First-principles data

Q: What does r2SCAN give for SrMgZnIn2 (No. 119)?
A: The λ_dip (reflectance) is 420 nm and the reflectance R(λ_dip) is 51 %.

Q: What does r2SCAN give for MnPt6Cu (Fm-3m)?
A: The λ_dip (reflectance) is 600 nm and the reflectance R(λ_dip) is 64 %.

Task: estimate the r2SCAN result for Ag3ZnGa (No. 12).
Answer: λ_dip (reflectance) 700 nm and reflectance R(λ_dip) 68 %

Task: estimate the r2SCAN result for SrIr2Zn (No. 166).
Answer: λ_dip (reflectance) 500 nm and reflectance R(λ_dip) 38 %